Calculated properties

the third transition state in the aqueous cleavage of the Ge-Si bond of Ge(SiH3)(OH)2-SiH3 (a cluster model of SiGe) by HF2⁻ (3 further explicit waters, etchant at 1 mol/L, associative path; at this point: H transfer) was studied in B3LYP-D4/C-PCM, where its Ge(central)–Si(leaving) bond length equals 4.048 Å and its imaginary frequency (absolute value) equals 1027 cm⁻¹.